Simulation summary

Formula  Symmetry  Case  Functional  Remark  Result
CoRuMo2Ta4  R-3m, #166  -  r2SCAN+rVV10  -  mean density of states in a window of roughly ±0.4 eV centred on E_F 0.401 states/eV per atom; degree of spin polarisation around E_F 27.62 %; largest local spin magnetic moment μ_spin 1.514 μB
SnInAg5  C2/c, #15  -  LDA  -  mean density of states in a window of roughly ±0.4 eV centred on E_F 0.262 states/eV per atom
(010)-oriented AlInSr3Si2 surface  Imm2, #44  7.2 Å thick layer  r2SCAN+SOC  doubtful: it includes the strain energy of another functional's geometry  surface energy 0.89 J/m²
La2Mg6Si3  P31m, #157  Hf(La) center, on 1 of 12 sublattice sites  HSE06  -  mean density of states in a window of roughly ±0.4 eV centred on E_F 0.176 states/eV per atom
NiFeSb6  C2/m, #12  Sb(i) (q = 0) center, simulation box of 32 atoms  SG4  -  calculated energy separation between the highest filled and lowest empty states 0.000 eV
(100)-oriented MnKTe2 surface  I-4m2, #119  4.3 Å thick layer  vdW-DF-C09  doubtful: it includes the strain energy of another functional's geometry  surface energy 0.54 J/m²
Zn2Ag2Ca  I4/mmm, #139  -  r2SCAN  -  average volume per atom 20.0 A^3/atom
3R-InAgO2  -  Rh(Ag) center, on 1 of 7 sublattice sites  PET-OMat-S (machine-learned potential)  -  substitution energy E_sub 1.77 eV
HgZn2MgSSe3  Pm, #6  -  PBEsol  -  formation enthalpy -0.69 eV per atom
SrAuCuGe2  I-4m2  (100) surface, 4.3 Å film  HSE06  doubtful: it includes the strain energy of another functional's geometry  surface energy 0.87 J/m²
(11-20)-oriented SnAlBaH surface  P3m1, #156  4.6 Å thick layer  r2SCAN  -  valence band maximum below the vacuum level 3.72 eV
Al7InN8  Pm, #6  C(N) center (site 2 of 8), on 1 of 16 sublattice sites  r2SCAN  -  substitution energy E_sub 4.61 eV